- Al$_{3}$As$_{6}$BGaIn in Cm, no. 8: PET-OMat-S+D3(BJ) (machine-learned potential) volume per atom 22 Å3/atom
- GeNi$_{2}$PdPtSi in P4mm, no. 99, uniaxial strain ε = -0.8% along [110]: PBEsol volume per atom 13 Å3/atom